Calculated properties

| Crystal | Space group | System | Functional | Remark | Core-level Mo 3d binding-energy shift (relative to the perfect crystal) [eV] |
|---|---|---|---|---|---|
| 2H-molybdenum disulfide | P63/mmc, hexagonal | vacancy on the molybdenum sublattice neighboring a phosphorus substitutional on sulfur, 2H polytype, at the measured lattice, charge -3, atom: Mo with 5 S at 2.36 to 2.42 Å and 1 P at 2.47 Å, 2.5 Å from the defect | PBEsol ΔSCF on r²SCAN geometries | such values missed their lab check, which had only other elements; an unsure alignment | -1.81 |